Computed values

With HSE06 hybrid DFT, we obtain for the (001) surface plane of strontium disilicide (space group #213) (film 8.2 angstroms in thickness) a WF of 3.6 eV.
Calculations on the (11-20) surface of SrAgAs (space group P63/mmc) (4.4 Å film) with revPBE+D3(BJ) yield an ionization energy of 3.7 eV.
Calculations on TaNb2P3 (space group #9) with DFT (PBEsol) yield a heat of formation of -1.1 eV per atom.
With r2SCAN+D3(BJ), we obtain for a neutral Se-on-S antisite (Se_S) in ordered GaSe0.75S0.25 (space group #156) (32-atom simulation cell, with respect to the elemental phases) (remark: doubtful: it includes the strain energy of another functional's geometry) a formation energy of 0.2 eV.
Calculations on Pd2Ni5 (space group #12) with DFT (PBEsol) yield an average DOS within approximately ±0.2 eV of the Fermi level of 1.635 states/eV per atom, an electron spin polarization in an energy window around E_F of -79.72 % and a maximum site-projected spin moment of 0.716 Bohr magnetons.
Calculations on Al6AsP2Sb3 (space group #8) with HSE06@PBE yield a computed E_g of 1.0 eV.
With DFT (PBE), we obtain for Cs3OI (space group #194) a m_e* of 0.34 m₀.
With PBE+D3(BJ), we obtain for phosphorus triiodide (space group #148) a reciprocal of the direction-averaged inverse hole effective mass of 1.407 m₀, a polycrystalline shear modulus in the Voigt-Reuss-Hill approximation of 8.70 GPa, a VRH-averaged elastic modulus E of 19.12 GPa, a stiffness matrix element C11 of 27.17 GPa, a stiffness matrix element C12 of 3.49 GPa and a stiffness matrix element C13 of 0.85 GPa.
With DFT-LDA, we obtain for the (10-10) surface plane of Mg10CdPb (space group #189) (film 9.5 angstroms in thickness) (remark: doubtful: it includes the strain energy of another functional's geometry) a specific surface energy of 0.9 J/m².
With DFT-LDA, we obtain for the (11-20) surface plane of Cd2Zn3S3Se2 (space group #160) (film 7.9 angstroms in thickness) an avg. NN distance r_NN of 2.348 Å, a film thickness t from the outermost nuclear positions of 6.580 Å and a shortest nearest-neighbor distance of 2.221 Å.
Calculations on wurtzite InN (space group P63mc) with DFT (PBE) yield a lattice parameter a of 3.573 Å, a length of lattice vector c of 5.777 Å, a D_calc of 6.699 g/cc, an avg. NN distance r_NN of 2.179 Å and a shortest nearest-neighbor distance of 2.179 Å. As measured, it has a = 3.54, c = 5.71 Å (wurtzite) and a density of 6.88 g/cm³ (wurtzite, 300 K).
With DFT (PBEsol), we obtain for TiNbVTaO8 (space group #6) a computed E_g of 0.0 eV.
With DFT (PBE), we obtain for Ta2O5 (space group Pmmn) a lattice parameter a of 3.870 Å, a b of 13.13 Å and a length of lattice vector c of 3.905 Å.
With DFT (PBEsol), we obtain for the (001) surface plane of In2WO6 (space group #136) (film 19.3 angstroms in thickness) an ionization energy of 4.8 eV.
With SCAN, we obtain for the (11-20) surface plane of Pb4CdSTe4 (space group #160) (film 8.8 angstroms in thickness) a CBM depth below vacuum of 3.8 eV.
Calculations on Sn2Si4C5Ge (space group #6) with AM05 yield an average DOS within approximately ±0.4 eV of the Fermi level of 0.087 states/eV per atom.
With DFT-LDA, we obtain for the (100) surface plane of PbSnSe2 (space group #129) (film 4.3 angstroms in thickness) an ionization energy of 5.0 eV.
With DFT (PBEsol), we obtain for a neutral Sb vacancy (V_Sb) in GaAl2AsSb2 (space group #8) (30-atom simulation cell) (remark: doubtful) a total spin moment per cell of 0.393 Bohr magnetons and a maximum site-projected spin moment of 0.065 Bohr magnetons.
With GFN1-xTB (tight binding), we obtain for Al8P6SbAs (space group #160) (remark: doubtful: the cell and its end members may not have kept one structure) a mixing enthalpy with respect to R3m Al4P3As and R3m Al4P3Sb of -0.370 meV per atom.
Calculations on the (100) surface plane of Ru5Si3 (space group #55) (film 13.0 angstroms in thickness) with BLYP yield an average DOS within approximately ±0.2 eV of the Fermi level of 0.828 states/eV per atom.
With PBE0, we obtain for a Cl dopant on a Te site (Cl_Te) in zinc telluride (space group #160) (25% Cl doping, +2% biaxial strain in the (111) plane) (remark: doubtful) a total spin moment per cell of 0.250 Bohr magnetons and a maximum site-projected spin moment of 0.030 Bohr magnetons.
With PET-MAD-S 1.6 (machine-learned potential), we obtain for SiGe2N4 (space group #227) a mean atomic volume of 9 A^3/atom.
Calculations on the (010) surface of BaSrRh4Ge4 (space group C2/m) (4.2 Å film) with DFT (PBE) yield a computed E_g of 0.0 eV.
Calculations on a (101) film of CuO (about 8 Å thick) with PBE+U yield a WF of 5.5 eV.
Calculations on a neutral Mo vacancy (V_Mo) in 3R-molybdenum ditelluride (36-atom simulation cell) with vdW-DF-cx (remark: doubtful: the moment doesn't fit the electron count, so bands are partly filled on this k-mesh) yield a computed energy of the lowest unoccupied state relative to the highest occupied state of 0.000 eV.
With DFT (PBE), we obtain for lithium aluminate (space group #92) a computed widest DOS gap near the Fermi level E_F of 4.712 eV and a computed energy of the lowest unoccupied state relative to the highest occupied state of 4.712 eV.
With PET-MAD-S 1.6 (machine-learned potential), we obtain for ordered ZnSe0.5Te0.5 (space group #156) a compression modulus of 53 GPa.
With PBE+D3(BJ), we obtain for Hf3ZrP4I4 (space group #156) a heat of formation of -0.9 eV per atom.
With optB88-vdW, we obtain for Ti3Mo4 (space group C2/m) an average DOS within approximately ±0.2 eV of the Fermi level of 1.099 states/eV per atom.
With MACE-MPA-0 (machine-learned potential), we obtain for the (001) surface plane of ordered Ge0.5Si0.5O2 (space group #4) (film 21.1 angstroms in thickness) a specific surface energy of 1.4 J/m².
With DFT (PBE), we obtain for Au substituting for Ni (site 2 of 4) in MnFe2Ni9 (space group P4/mmm) (11.1% Au) an average DOS within approximately ±0.4 eV of the Fermi level of 0.725 states/eV per atom, an electron spin polarization in an energy window around E_F of -47.52 %, a total spin moment per cell of 14.35 Bohr magnetons and a maximum site-projected spin moment of 3.507 Bohr magnetons.
With DFT (PBE), we obtain for a neutral Sc-on-Ta antisite in ScTaInC (space group P63mc) (under +0.8% of biaxial strain in the (0001) plane, 32-atom cell, from the pure elements) (remark: doubtful: it includes the strain energy of another functional's geometry) a formation energy of 0.0 eV.